Calculations on a parallel bilayer of MoS2 midway between AbA BcB and AbA CaC stacking (sites lettered from the bottom, anions in capitals, doped by two symmetric gates, carriers at 300 K, atoms held fixed) with r²SCAN+rVV10 (remark: not checked against measurements) yield a relative electronic free energy at a hole concentration of 3×10¹³ cm⁻² (AbA BcB stacking as reference) of 15.45 meV per unit cell, a relative electronic free energy at a hole concentration of 1×10¹³ cm⁻² (AbA BcB stacking as reference) of 14.89 meV per unit cell, a relative electronic free energy at a hole concentration of 0.3×10¹³ cm⁻² (AbA BcB stacking as reference) of 14.63 meV per unit cell, an electronic free energy relative to AbA BcB stacking with no carriers of 14.52 meV per unit cell, an electronic free energy F_el referenced to AbA BcB stacking at a sheet electron density of 0.3×10¹³ cm⁻² of 14.53 meV per unit cell and an electronic free energy F_el referenced to AbA BcB stacking at a sheet electron density of 1×10¹³ cm⁻² of 14.54 meV per unit cell.